Q: What does DD-PBE0 on HSE06 geometries give for Fe on Ga's site next to Sc on Ga's site in wurtzite GaN (space group P63mc) (charge 0, spin 5/2, about C1 symmetry, nucleus: Ga with 4 N at 1.94 to 1.95 Å, 3.16 Å from the atom with the most spin, mean of 2 alike) (remark: the isotropic part lacks core polarization)?
A: The gallium-69 contact hyperfine constant is 7.07 MHz and the dipolar hyperfine coupling T(⁶⁹Ga) (A∥ = A_iso + 2T) is 0.99 MHz.